* α-quartz SiO2 (space group P3_221), Mg dopant on a Si site complexed with the Li interstitial, lowest formation energy configuration for each q: DD-r²SCAN (remark: the supercell may bias an open shell's anisotropy; not checked against measurements) lowest eigenvalue of the elastic dipole tensor in charge state 0 (positive for lattice expansion) 0.2 eV, median of the three elastic dipole tensor eigenvalues for the defect with charge 0 (positive when the crystal tends to expand) 4.7 eV, largest principal value of the elastic dipole tensor in charge state 0 (positive for lattice expansion) 10.6 eV